DFT results

amorphous Al2O3 surface with OH at an areal density of 7.2 nm⁻², Cl atom (in Cl2P; bonded to P; one of 2 alike) of reacted PCl3 (split into Cl2P (on O) and HCl (with H from the slab, with no bond to the surface)), coverage = 0.90/nm2 / r2SCAN+rVV10 (remark: one small patch, and a learned potential made the glass; the surface is metastable, as it has a lower form; other products may be lower) / r(Cl-P) 2.13 Å / z − z(top heavy atom of the adsorbate-free surface) 0.5 Å